r2SCAN run on monoclinic AgIn (100) surface (space group C2/m, monoclinic), 11.9 Å film finished: nearest-neighbor distance averaged over all atoms = 2.932 Å, slab thickness between the outermost nuclei = 10.39 Å, shortest interatomic distance = 2.838 Å
PBE run on monoclinic VMoNi4 (110) surface (space group C2/m, monoclinic), 4.9 Å film finished: workfunction = 4.38 eV
PW91 run on wurtzite InN (space group P63mc), (11-20) surface, 3.5 Å film finished: conduction band minimum below the vacuum level = 4.43 eV; vs expt.: InN (P63mc): electron affinity 5.8 eV
PBE run on tetragonal Ni3Zn2Al (space group P4/mmm, tetragonal) finished: electronic density of states near the Fermi level (within about 0.2 eV) = 0.486 states/eV per atom, G_Hill = 48.55 GPa, Young's modulus E in the Hill approximation = 131.6 GPa, elastic tensor component C11 = 196.3 GPa, elastic tensor component C12 = 115.3 GPa, elastic tensor component C13 = 145.7 GPa
PBEsol run on orthorhombic KCoO2 (space group Cmme, orthorhombic) finished: maximum site-projected spin moment = 2.526 μB
PET-OMat-S (machine-learned potential) run on rhombohedral GaAlP2 (space group R3m, rhombohedral), Ga_Al^0, 28-atom cell, from the pure elements finished: formation energy = 0.17 eV
HSE03 run on In2CS (space group P3m1), (11-20) surface, 5.7 Å film finished: calculated electronic band gap = 0.70 eV
r2SCAN+D4 run on wurtzite AlP (space group P63mc), (10-10) surface, 6.7 Å film finished: conduction band minimum below the vacuum level = 3.81 eV
PBE+D3(BJ) run on monoclinic WMoS2Se2 (space group Cm, monoclinic), 2D sheet, 5 layers finished: directional harmonic mean hole mass ⟨1/mh*⟩⁻¹ = 0.794 m_0
PBEsol run on orthorhombic NaMgF3 (100) surface (space group Pnma, orthorhombic), 8.2 Å film finished: conduction band minimum below the vacuum level = 2.21 eV
PBEsol run on wurtzite InP (10-10) surface (space group P63mc, hexagonal), 3.6 Å film finished: conduction band minimum below the vacuum level = 3.55 eV; vs expt.: InP (F-43m): electron affinity 4.4 eV (300 K)
HSE03 run on rhombohedral Al2PAs (11-20) surface (space group R3m, rhombohedral), 4.0 Å film finished: calculated lowest direct bandgap = 2.730 eV
r2SCAN run on monoclinic HfTiMo2C4 (010) surface (space group C2/m, monoclinic), 7.8 Å film (remark: doubtful: it includes the strain energy of another functional's geometry) finished: specific surface energy = 3.19 J m⁻²
PBEsol run on NiCu, (001) surface slab, about 8 Å thick ({311} on the underlying cubic axes), with Ag for the outermost Cu finished: workfunction = 4.46 eV
PET-OMat-S (machine-learned potential) run on monoclinic Ga2AlAsN2 (space group Pm, monoclinic) finished: G_Hill = 47.30 GPa, Young's modulus E in the Hill approximation = 120.0 GPa, Γ-point frequency of the computational cell's topmost phonon branch = 729.9 cm-1, enthalpy of mixing ΔH_mix from the Pm end members Ga2AlN3 and Ga2AlAs3 = 299.7 meV per atom, Poisson's ratio (Voigt–Reuss–Hill average) = 0.268, polycrystalline longitudinal elastic wave velocity vl = 5.596 km/s
PBE run on trigonal AgGaO2 (11-20) surface (space group P3m1, trigonal), 8.0 Å film (remark: doubtful: the cells may differ in a second way, such as a distortion that only some of them made, so their differences needn't come from the stated change) finished: valence band maximum below the vacuum level = 6.19 eV
PBEsol run on CrNi3 (space group P-6m2), (11-20) surface, 6.2 Å film (remark: doubtful) finished: electronic density of states near the Fermi level (within about 0.2 eV) = 1.637 states/eV per atom, electron spin polarization in an energy window around EF = -14.87 %, maximum site-projected spin moment = 2.420 μB
PBE run on rhombohedral CoNiTi2O6 (space group R3, rhombohedral), Al_Co, 1 in 4 finished: lattice parameter a = 5.059 Å, c-axis lattice parameter = 13.83 Å, average of the 6 shortest interatomic distances from the doping site = 1.962 Å, volumetric strain based on volume per atom = -1.013 %
PBE run on monoclinic ScInN2 (space group C2/m, monoclinic) finished: shortest interatomic distance = 2.247 Å
MACE-MPA-0 (machine-learned potential) run on tetragonal Na2K2H3Cl (space group I4/mmm, tetragonal) (remark: doubtful: the cell and its end members may not have kept one structure) finished: enthalpy of mixing ΔH_mix from the P4/mmm end members NaKCl2 and NaKH2 = 41.48 meV per atom
PBEsol run on LiMnRhO4 (space group Imma), neutral Mn vacancy, 28-atom cell finished: M_tot per cell = 9 μB, maximum site-projected spin moment = 2.773 μB
PBEsol run on rhombohedral Co4GeSi3 (space group R3, rhombohedral), Ni_Co (next to 6 Co, 1 Ge and 6 Si), 1 in 16 finished: lattice parameter a = 6.258 Å, c-axis lattice parameter = 7.726 Å, average of the 13 shortest interatomic distances from the doping site = 2.546 Å, volumetric strain based on volume per atom = 0.247 %
r2SCAN run on TiVCN (space group P4/mmm), (110) surface, 10.4 Å film finished: workfunction = 3.71 eV
PBE run on WC-type MoC finished: electronic density of states near the Fermi level (within about 0.4 eV) = 0.224 states/eV per atom
SevenNet-0+D3(BJ) (machine-learned potential) run on ZrHfO4 (space group P-4m2), neutral Hf interstitial, 24-atom cell, from the pure elements finished: formation energy = 3.89 eV
r2SCAN run on orthorhombic NiSi (010) surface (space group Pmmn, orthorhombic), 14.6 Å film finished: workfunction = 4.91 eV; vs expt.: NiSi (Pnma): work function 4.82 eV
PBEsol run on monoclinic Sn2Si3C4Ge (space group Cm, monoclinic), N_C (site 4 of 4), 1 in 12 finished: ΔE_sub = -0.54 eV
LDA run on tetragonal Zr2Ge2SeS (space group P4mm, tetragonal) (remark: doubtful) finished: electronic density of states near the Fermi level (within about 0.4 eV) = 0.199 states/eV per atom
PBE run on rhombohedral MgZn3O4 (11-20) surface (space group R-3m, rhombohedral), 7.6 Å film finished: specific surface energy = 1.56 J m⁻²
LDA run on tetragonal Ag4WO4 (space group I4/mmm, tetragonal) finished: V/N = 13.2 Å³ per atom
PBE run on trigonal Ga2NP (space group P3m1, trigonal) finished: electronic density of states near the Fermi level (within about 0.4 eV) = 0.070 states/eV per atom
PBEsol run on monoclinic Al2GeSiO7 (010) surface (space group Cm, monoclinic), 3.9 Å film finished: valence band maximum below the vacuum level = 5.72 eV